At the DFT-r2SCAN level, Al₂GaInO₆ in R3 shows a formation energy of -2.58 eV/atom.

According to DFT-PBEsol, Hg3SeTe2 in P3m1 has a formation energy of -0.14 eV/atom.

According to MACE-MPA-0 (machine-learned potential), TaWMo in Amm2 has a formation energy of -0.12 eV/atom.

At the MACE-MPA-0 (machine-learned potential) level, YScO₃ (yttrium scandate) in I4/mcm shows a formation energy of -3.49 eV/atom.

At the PET-OMAD-S (machine-learned potential) level, ordered Ge₁.₅Si₁.₅N₄ in R3 shows a formation energy of -0.65 eV/atom.

According to LAK, Cr₄TaC₅ in R3̄m (magnetic ordering: ferromagnetic) (remark: doubtful: it includes the strain energy of another functional's geometry) has a formation energy of 0.12 eV/atom.

According to MACE-MPA-0 (machine-learned potential), SrPBr in I4mm has a formation energy of -0.88 eV/atom.

At the DFT-PBE level, PtTaMn₆N₂ in P4/mmm (remark: doubtful) shows a formation energy of -0.29 eV/atom.